Within DFT-HSE06, the vacancy-scandium pair (V<sub>O</sub>–Sc<sub>Hf</sub>) in HfO<sub>2</sub> (Pca2<sub>1</sub>) (charge +2, spin 1/2, on the O site with 3 Hf at a mean 2.10 Å, about C1 symmetry, nucleus: O with 3 Hf at 2.03 to 2.26 Å, 2.54 Å from the atom with the most spin) (remark: the electron may be partly the host's own; the sign means little, as η is near 1) is found to have a C<sub>Q</sub>(¹⁷O) of 2.24 MHz and a η<sub>EFG</sub> of 0.90. Within r2SCAN on HSE06 geometries, Ca on Zr's site next to Ti on Zr's site in monoclinic ZrO2 (P21/c) (charge -1, spin 1/2, about C1 symmetry, nucleus: O with 3 Zr at 2.16 to 2.20 Å and 1 O at 2.17 Å, with the most spin) (remark: this charge is never the stable one) is found to have a C<sub>Q</sub>(¹⁷O) of -8.36 MHz and a Voronoi spin population of the atom of 0.554 electrons.